## dissociation of adsorbed H2O into adsorbed OH and H on Al/Ni-terminated NiAl(110) with 10.7 preadsorbed O atoms per nm², cell cross-section 0.94 nm^2
harmonic transition-state theory on rev-vdW-DF2 results
remark: this method missed its lab check on clean surfaces' barriers; the surface itself rearranges; the barrier may be too high, as the path starts above the reactants' lowest state
log10 of the forward rate constant in s⁻¹ (200 °C): 3.1
log10 of the forward rate constant in s⁻¹ (300 °C): 4.8
log10 of the forward rate constant in s⁻¹ (400 °C): 6.0

## an O vacancy with added F near the interface of amorphous HfO2 on amorphous InGaZn4O7, 5.4 Å into the amorphous HfO2 from interface 1
HSE06 results
remark: one site in one model; the defect moves or rebonds away from this site; a lower structure may be missing; not checked against measurements
binding energy (positive if bound) relative to a free F atom (Fermi level at the VBM of amorphous InGaZn4O7): 1.46 eV
binding energy (positive if bound) relative to a free F atom (Fermi level at mid-gap of amorphous InGaZn4O7): 2.70 eV
binding energy (positive if bound) relative to a free F atom (Fermi level at the CBM of amorphous InGaZn4O7): 3.93 eV

## (100) germanium with a 2×1 dimer reconstruction and every dimer atom singly H-terminated, etch step (*Ge)2(*GeH)GeH + H2O(g) + NH3(g) → (*Ge)2(*GeH)Ge(OH) + H2(g) + NH3(g) (H2O replacing H, with NH3 as the proton's relay), supercell cross-section 1.28 nm²
RPBE//r2SCAN+rVV10 results
remark: not checked against measurements
co-adsorption energy of both molecules before reaction (negative if bound): 0.04 eV
reaction energy (from the separated reactants to the separated products): 0.08 eV
reaction energy (from the separated reactants to the adsorbed products, before desorption): 0.21 eV
desorption energy of both gaseous products: -0.12 eV

## one Re atom on a free-standing graphene monolayer with a divacancy and 4 substitutional N at its rim
rev-vdW-DF2 on r2SCAN+rVV10 geometries results
remark: not checked against measurements; leaving the opening costs more
barrier to pass through the sheet from where it lands: 0.09 eV

## ion-pair production in the gas phase (e + MnO2F → MnOF⁺ + O⁻ + e)
ωB97M-V//ωB97X-D3(BJ) results
remark: not checked against measurements; unsure, as CCSD(T) disagrees; a ground state's spin is unsure; spin-contaminated
thermochemical threshold energy at 0 K: 12.10 eV

## Ru(0001)-(2×2) with 0.25 ML of O in hcp sites, C atom (bonded to 2 H, C and Ru, and to Ru of the surface) of intact adsorbed (2,4-dimethylpentadienyl)(ethylcyclopentadienyl)ruthenium, at a coverage of 0.99/nm²
PBEsol ΔSCF on r2SCAN+rVV10 geometries results
remark: not checked against measurements
core-level C 1s binding-energy shift (relative to C bonded to 2 H, C and Ru in gaseous Ru(EtCp)(dmpd), after adding the adsorbate-free surface's work function): 0.26 eV

## aqueous cleavage of the Si-Si bond of SiH(OSiH3)2-SiH3 (a cluster model of silicon's native oxide) by water, extra explicit H2O: 3, medium: pure water, mechanism: associative
ωB97M-V/SMD//B3LYP-D4 results
remark: this method missed its lab check; the change with temperature is unreliable
Gibbs energy barrier at 80 °C (largest rise from the reactants or any minimum reached first): 109.7 kJ/mol
log10 of the Eyring rate per bond in s⁻¹ (80 °C, in pure water): -3.4
Gibbs energy barrier at 160 °C (largest rise from the reactants or any minimum reached first): 124.6 kJ/mol
log10 of the Eyring rate per bond in s⁻¹ (160 °C, in pure water): -2.1

## 4H polytype of SiC (P6₃mc) in which phosphorus occupies 1.56% of the carbon sites (7.6×10²⁰ dopants per cm³), neutral dopant in a periodic supercell, hexagonal site with 4 Si neighbors, undoped r2SCAN lattice parameters, 3m site symmetry, without SOC
LAK on r2SCAN geometries results
remark: not checked against measurements; another form is close in energy, and other methods may prefer it
Fermi level above the conduction band edge (undoped host with as many electrons in rigid bands): 0.284 eV
density of states at the Fermi level (undoped host with as many electrons in rigid bands): 5.8e+21 per eV per cm³

## ligand redistribution NbF5(g) + Al(CH3)3(g) → Nb(CH3)F4(g) + Al(CH3)2F(g)
CCSD(T)//ωB97X-D3(BJ) results
remark: not checked against measurements
reaction enthalpy at 298 K: -49.1 kJ/mol

## gas-phase dissociative ionization e⁻ + Hf(NMe2)(OH)3 → Hf(OH)3⁺ + NMe2 + 2 e⁻
r2SCAN-D4//ωB97X-D3(BJ) results
remark: not checked against measurements
thermochemical threshold energy at 0 K: 10.18 eV

## cyclo[C(CH3)CH2CH2CH2CH2]* on Pt(111)
rev-vdW-DF2 results
shortest bond from adsorbate C to surface Pt: 2.15 Å
longest C-C bond length within the adsorbate: 1.55 Å

## isolated system of one neutral krypton atom and one neutral niobium atom, niobium projectile, krypton target at rest, energies in the laboratory system, classical scattering by the repulsive branch of the lowest state identified
scalar-relativistic r2SCAN results
remark: not checked against measurements
nuclear stopping cross section (at 211 eV): 525 eV Å²
nuclear stopping cross section (at 633 eV): 963 eV Å²
nuclear stopping cross section (at 2109 eV): 1680 eV Å²
nuclear stopping cross section (at 6326 eV): 2630 eV Å²

## Ga-Zn-O in the amorphous phase (Ga:Zn at. ratio 1:1), nearest metal to an H on metal at interstitial H (charge -1)
LAK ΔSCF on r2SCAN geometries results
remark: not checked against measurements; a learned potential made the glass; some sites include a lasting rearrangement of the glass; most sites probably have a lower form
scatter (1σ) of the core-level Zn 2p binding-energy shift (over 6 sites where that is Zn): 0.33 eV

## NH/Mo(110)
r2SCAN+rVV10//rev-vdW-DF2 results
remark: the same calculation in rev-vdW-DF2 missed its lab check
formation energy (against NH3(g) and H2(g)): -1.52 eV

## the aqueous oxidation of the Ge-Si bond of Ge(OSiH3)(SiH3)2-SiH3 (a cluster model of SiGe under its native oxide) by HO2⁻, 3 further explicit waters, etchant at 1 mol/L, multistep oxidation
LC-ωPBE-D3(BJ)/SMD//B3LYP-D4 results
remark: this method missed its lab check; ωB97M-V's barriers for Ge and SiGe are far above those from measured etch rates
Gibbs energy barrier at 25 °C (largest rise from the reactants or any minimum reached first): 52.9 kJ/mol
log10 of the Eyring rate per bond in s⁻¹ (25 °C, 1 mol/L of etchant): 3.5

## gas-phase reaction AlH(CH3)Cl → Al(CH3)Cl + H
RPBE//PBE0-D3(BJ) results
remark: not checked against measurements
reaction enthalpy at 298 K: 320.1 kJ/mol